compound  system  functional  remark  result
the aqueous reaction HF + C6H5F3Si (SMILES F[Si](F)(F)c1ccccc1) → SiF4 + C6H6 (SMILES c1ccccc1)  undissociated molecules at 1 mol/L in pure water, no explicit solvent  ωB97M-V/SMD//B3LYP-D4  checked against only a few measurements; the continuum hydrates HF too weakly  ΔG of reaction (25 °C) -112.1 kJ mol⁻¹; E_el(products) − E_el(reactants) -108.5 kJ mol⁻¹
aqueous reaction H3PO4 + Al(OH)2(OAlCl2(H2O))(H2O) → P(O)(OH)2(OAlCl2(H2O)) + Al(OH)3(H2O)  un-ionized molecules at 1 M in pure water, without explicit solvation  LC-ωPBE-D3(BJ)/SMD//B3LYP-D4  checked against only a few measurements  ΔG of reaction (25 °C) 8.3 kJ mol⁻¹
transformation of HF plus GeF(OH)(SiH3)2 into GeF2(OH)(SiH3) plus SiH4 under aqueous conditions  un-ionized molecules at 1 M in pure water, without explicit solvation  DLPNO-CCSD(T)/CBS//B3LYP-D4 plus ωB97M-V/SMD solvation  checked against only a few measurements; the continuum hydrates HF too weakly  ΔG of reaction (25 °C) -59.9 kJ mol⁻¹
transformation of CH3C(O)OOH plus Si(OH)3(SiH2CH3) into CH3COOH plus Si(OH)3(OSiH2CH3) under aqueous conditions  un-ionized molecules at 1 M in pure water, without explicit solvation  DLPNO-CCSD(T)/CBS//B3LYP-D4 plus ωB97M-V/SMD solvation  checked against only a few measurements  ΔG of reaction (25 °C) -570.5 kJ mol⁻¹
the aqueous reaction CH3C(O)OOH + Si(OH)3(Si(GeH3)2(SiH3)) → CH3COOH + Si(OH)3(OSi(GeH3)2(SiH3))  undissociated molecules at 1 mol/L in pure water, no explicit solvent  LC-ωPBE-D3(BJ)/SMD//B3LYP-D4  checked against only a few measurements  ΔG of reaction (25 °C) -505.7 kJ mol⁻¹
reaction HF + B(NH2)2(NHB(NH2)2) → BF(NH2)2 + B(NH2)3 in aqueous solution  un-ionized molecules at 1 M in pure water, without explicit solvation  r²SCAN-D4/SMD//B3LYP-D4  checked against only a few measurements; the continuum hydrates HF too weakly  ΔG of reaction (25 °C) -73.5 kJ mol⁻¹
reaction H2O2(aq) + Si(OH)3(SiH(SiH3)2)(aq) → H2O(aq) + Si(OH)3(OSiH(SiH3)2)(aq)  un-ionized molecules at 1 M in pure water, without explicit solvation  ωB97M-V/SMD//B3LYP-D4  checked against only a few measurements  ΔG of reaction (25 °C) -519.7 kJ mol⁻¹; E_el(products) − E_el(reactants) -538.6 kJ mol⁻¹
aqueous reaction H2O2 + H16GeOSi9 (SMILES O[Si]12[SiH2][SiH]3[SiH2][SiH]([SiH2][SiH]([SiH2]3)[GeH2]1)[SiH2]2) → H2O + H16GeO2Si9 (SMILES O[Si]12[O][GeH2][SiH]3[SiH2][SiH]([SiH2][SiH]([SiH2]3)[SiH2]1)[SiH2]2)  un-ionized molecules at 1 M in pure water, without explicit solvation  r²SCAN-D4/SMD//B3LYP-D4  checked against only a few measurements  ΔG of reaction (25 °C) -416.4 kJ mol⁻¹
reaction H2O2 + In(OH)2(OInCl2(H2O))(H2O) → InCl2(OOH)(H2O) + In(OH)3(H2O) in water  un-ionized molecules at 1 M in pure water, without explicit solvation  LC-ωPBE-D3(BJ)/SMD//B3LYP-D4  checked against only a few measurements  ΔG of reaction (25 °C) 55.9 kJ mol⁻¹